{"formula": "fragmentation [PBr]⁺ → [P]⁺ + Br (gas phase)", "xc": "ωB97M-V//ωB97X-D3(BJ)", "remark": "not checked against measurements", "ΔE_diss(0 K) [eV]": 4.14}
{"formula": "dissociation of gaseous HfI2⁺ into HfI and I⁺", "xc": "ωB97M-V//ωB97X-D3(BJ)", "remark": "not checked against measurements; includes a large, rough spin-orbit shift", "ΔE_diss(0 K) [eV]": 6.62}
{"formula": "the gas-phase dissociation SbEtCl2⁻ → SbCl2⁻ + C2H5", "xc": "ωB97M-V//ωB97X-D3(BJ)", "remark": "not checked against measurements; a ground state's spin is unsure", "ΔE_diss(0 K) [eV]": 2.11}
{"formula": "gas-phase dissociation GeH2Me⁻ → GeH2⁻ + CH3", "xc": "ωB97M-V//ωB97X-D3(BJ)", "remark": "not checked against measurements", "ΔE_diss(0 K) [eV]": 2.49}